Computed values

- atomic H adsorbed on Mo(110) precovered with 1.1 C6H6 per nm², 1.75 nm² cell: r2SCAN+rVV10//rev-vdW-DF2 (remark: the same calculation in rev-vdW-DF2 missed its lab check on clean surfaces; the clean surface's cell may differ in width) change in adsorption energy from the clean surface (positive if weaker) -0.02 eV
- CH3CH2O adsorbed on (0001)-oriented ruthenium after prior adsorption of 1.9 C₅H₅ groups per nm², 1.59 nm² cell: optB88-vdW//rev-vdW-DF2 (remark: the same calculation in rev-vdW-DF2 missed its lab check on clean surfaces; the clean surface's cell may differ in width) change in adsorption energy from the clean surface (positive if weaker) 0.16 eV